First-principles data

Q: What does r2SCAN+rVV10//rev-vdW-DF2 give for surface-bound CH3CNCH3 on aluminum-terminated Ni2Al3(10-11) (remark: the same calculation in rev-vdW-DF2 missed its lab check)?
A: The E_form (ref. CH4(g), NH3(g), H2(g)) is 1.93 eV.

Q: What does HISS give for Cl on O's site in amorphous In-Ga-Zn oxide (In:Ga:Zn = 5:1:6) (at an O site originally bonded to Ga at 1.82 Å, In at 2.13 Å, In at 2.19 Å, Fermi level at the conduction band minimum, against ½Cl2 and ½O2) (remark: a learned potential made the glass; not checked against measurements; one site in one model; the ion has left its site, so it's more like an interstitial near a neutral vacancy; includes a lasting rearrangement of the glass)?
A: The defect formation energy, q = -1 is 3.81 eV.

Task: estimate the r2SCAN+rVV10//rev-vdW-DF2 result for CH2CH2C(O)CHCCCH(ads) on Ir(100) (remark: the same calculation in rev-vdW-DF2 missed its lab check).
Answer: E_form (ref. CH4(g), H2O(g), H2(g)) 6.79 eV

Task: estimate the r2SCAN+rVV10//rev-vdW-DF2 result for NiCl on Ni-terminated δ-Ni2Si(100) (b < a < c setting) with 5.7 I nm⁻² preadsorbed (periodic surface cell of 1.05 square nanometres) (remark: the same calculation in rev-vdW-DF2 missed its lab check on clean surfaces).
Answer: energy of formation from Ni(s), HCl(g) and H2(g) -1.65 eV and adsorption energy penalty vs. the clean surface (positive = weaker binding) -0.20 eV

Q: What does DFT (r2SCAN) give for O vacancy near the amorphous ZrO2/amorphous Al2O3 interface (layer: amorphous Al2O3, distance from interface 1: 0.0 Å, bonded atoms: 2 Al + 1 Zr, Fermi level: VBM of a-ZrO2, reference: O2 molecules) (remark: one site in one model; not converged with the cell's size; an unsure charge correction; not checked against measurements)?
A: The formation energy (q = +1) is 2.54 eV.

Task: estimate the rev-vdW-DF2 result for CH3CH2CH2C adsorbed on Al/Cu-terminated η2-CuAl(001) (axes b < c < a) (remark: this method missed its lab check).
Answer: ΔE_form (ref. CH4(g) and H2(g)) 3.23 eV

Q: What does hybrid DFT (HSE06) give for O_i near the a-HfO2/a-SiO2 interface (2.1 Å into the amorphous HfO2 from interface 2, bonded to 1 Hf + 1 Si at charge 0, bonded to 2 Hf + 1 Si at charge -2, Fermi level at the VBM of amorphous HfO2, against O2 molecules) (remark: one site in one model; the defect moves or rebonds away from this site; not checked against measurements)?
A: The formation energy (q = 0) is 0.53 eV.

Q: What does DFT (r2SCAN) give for nitrogen incorporated in place of oxygen in an amorphous Ga-Zn-O network (Ga-to-Zn ratio of 5 to 1) (at an O site with original Ga–O bond lengths of 1.84, 1.86 and 2.01 Å, EF at the CBM, referenced to ½N2 and ½O2) (remark: a learned potential made the glass; not checked against measurements, and a related check on crystals missed; one site in one model; may include the glass's own relaxation; includes a lasting rearrangement of the glass)?
A: The defect formation energy, q = +1 is 6.33 eV.

Task: estimate the DFT (r2SCAN) result for Si interstitial near the SiO2/Si3N4 interface (2.3 Å into the amorphous Si3N4 from interface 1, bonded to 2 N at charge +2, bonded to 1 N + 3 Si at charge -2, Fermi level at the VBM of amorphous Si3N4, against Si) (remark: one site in one model; includes a wider rearrangement of the stack; the defect moves or rebonds away from this site; not converged with the cell's size; not checked against measurements).
Answer: formation energy (q = -2) 7.25 eV

Task: estimate the r2SCAN+rVV10//rev-vdW-DF2 result for Al(Me-amd)I adsorbed on Al/Cu-terminated θ-CuAl2(101) (Me-amd: N,N'-dimethylacetamidinate) (remark: the same calculation in rev-vdW-DF2 missed its lab check).
Answer: formation energy (reference states: Al(s), CH4(g), NH3(g), HI(g), H2(g)) 1.30 eV

Task: estimate the hybrid DFT (HSE06) result for V_N near the Si3N4/Al0.25Ga0.75N interface on the polar faces of Al0.25Ga0.75N (1.4 Å into the Al0.25Ga0.75N from interface 1, the metal face, (0001), of Al0.25Ga0.75N against Si3N4, at a site bonded to 4 Ga, Fermi level at the VBM of Al0.25Ga0.75N, against N2 molecules) (remark: one site in one model; not checked against measurements).
Answer: formation energy (q = +3) -0.69 eV, formation energy (q = +2) 0.05 eV, formation energy (q = +1) 0.61 eV, formation energy (q = 0) 3.87 eV and formation energy (q = -1) 7.35 eV

Q: What does rev-vdW-DF2 give for TiCp2 adsorbed on Si/Ti-terminated C54-TiSi2(131) (axes a < b < c) (remark: this method missed its lab check; an adsorbate's ring lies on the surface, and has nearly left its metal)?
A: The energy of formation from Ti(s), CH4(g) and H2(g) is 7.40 eV.